DFT results

Calculations on La₂Rh₃Hg (R-3m) with r2SCAN yield an enthalpy of formation of -0.6 eV per atom.
With RPA@r2SCAN, we obtain for BiSbSe₂Te (P3m1) an enthalpy of formation of -0.3 eV per atom.
Calculations on ordered InAs₀.₅Sb₀.₅ (F-43m) with MS1 (remark: doubtful: it includes the strain energy of another functional's geometry) yield an enthalpy of formation of -0.2 eV per atom.
With PBEsol, we obtain for Pb₇SSe₅Te (R3m) an enthalpy of formation of -0.5 eV per atom.